r2SCAN gives scandium germanide (Sc3Ge2) [P4/mbm] a Fermi-level DOS projected onto Sc 3d orbitals (per eV per Sc atom) of 1.12, a Fermi-level DOS projected onto Ge 4s orbitals (per eV per Ge atom) of 0.032 and a Fermi-level DOS projected onto Ge 4p orbitals (per eV per Ge atom) of 0.33.
r2SCAN predicts that barium tin oxide (Ba3SnO5) [I4/mcm] has an in-plane electron effective mass m*_ab of 0.52 m_e and a c-axis electron effective mass of 0.42 m_e.
r2SCAN predicts that ZrIrIn [P-62m] has an incompressibility of 161 GPa.
r2SCAN predicts that cerium nickel silicide (Ce3NiSi3) [Imm2] has a worst-axis resistivity scaling figure of merit ρ_0 × λ of 104 ×10⁻¹⁶ Ω m² and a current spin polarization of -19 %.